Calculated properties

Crystal  Space group  Theory  Remark  Energy difference ΔE with respect to the I-4 ordered configuration [meV per atom]
Hg2SiTe4  Aem2  M06-SX  doubtful: it includes the strain energy of another functional's geometry  77.75